We ran a tunnelling model on r2SCAN (VASP, relaxed) on In_Si at the a-Ti$_{0.50}$Si$_{0.50}$/Si contact (sample 10, plane 1, site 1, neighbours: 1 Ti, 4 Si) and found that its log10 of the specific contact resistivity in Ω·cm² is -8.64.
We ran a tunnelling model on r2SCAN (VASP, relaxed) on Se substituting for Si in plane 2 (site 1, 4 Si neighbors) at the a-Co$_{0.50}$Si$_{0.50}$/Si interface, sample 2 and found that its log10 of the specific contact resistivity in Ω·cm² is -9.38.
When B for Si in plane 3 (site 1, with 4 Si as neighbours) at a contact of amorphous Ti0.33Si0.67 on Si, sample 4 is calculated with a tunnelling model on r2SCAN (VASP, relaxed), the log10 of the specific contact resistivity in Ω·cm² is -9.44.
We ran a tunnelling model on r2SCAN (VASP, relaxed, spin orbit: False) on Sb substituting for Si in plane 5 (site 1, 4 Si neighbors) at the a-Ti$_{0.50}$Si$_{0.50}$/Si interface, sample 14 and found that its log10 of the specific contact resistivity in Ω·cm² is -9.57.
When P substituting for Si in plane 5 (site 1, 4 Si neighbors) at the a-Ti$_{0.33}$Si$_{0.67}$/Si interface, sample 1 is calculated with a tunnelling model on HSE06+SOC, the log10 of the specific contact resistivity in Ω·cm² is -9.50.
We ran a tunnelling model on HSE06+SOC on the a-Ti$_{0.50}$Si$_{0.50}$/Si contact with Si-site S in the film (wide sample #4, site #1, neighbors 2 × Ti, 4 × Si) and found that its log10 of the specific contact resistivity in Ω·cm² is -9.18.
We ran a tunnelling model on r2SCAN (our DFT code, unrelaxed) on As for Si in plane 2 (site 1, with 4 Si as neighbours) at a contact of amorphous Ti0.50Si0.50 on Si, sample 21 and found that its log10 of the specific contact resistivity in Ω·cm² is -9.42.
When Sb for Ge in plane 3 (site 5, with 1 Ge and 3 Si as neighbours) at a contact of amorphous Ti0.50(Si,Ge)0.50 on Si0.5Ge0.5, wide sample 6 is calculated with a tunnelling model on r2SCAN (VASP, relaxed), the log10 of the specific contact resistivity in Ω·cm² is -9.17.
We ran a tunnelling model on r2SCAN (VASP, relaxed) on a substitutional selenium dopant at the amorphous-Ti$_{0.50}$Si$_{0.50}$-on-Si contact (wide sample 1, atomic layer 3, Si site 8, neighbouring atoms: 1 Ti and 4 Si) and found that its log10 of the specific contact resistivity in Ω·cm² is -9.42.
We ran a tunnelling model on HSE06+SOC (our DFT code) on As for Ge in plane 1 (site 2, with 2 Ge and 2 Si as neighbours) at a contact of amorphous Ti0.50(Si,Ge)0.50 on Si0.5Ge0.5, sample 7 and found that its log10 of the specific contact resistivity in Ω·cm² is -9.29.
We ran a tunnelling model on r2SCAN (VASP, relaxed, force limit: 0.01) on the Ga-for-Si substitution in layer 2 of a-Ti$_{0.62}$(Si,Ge)0.38/Si$_{0.5}$Ge$_{0.5}$ interface sample 3 (site 1, NN: 1 Ge + 3 Si) and found that its log10 of the specific contact resistivity in Ω·cm² is -9.15.
When Ga substituting for Si in plane 3 (site 4, 4 Si neighbors) at the a-Ti$_{0.33}$Si$_{0.67}$/Si interface, sample 2 is calculated with a tunnelling model on HSE06+SOC, the log10 of the specific contact resistivity in Ω·cm² is -9.27.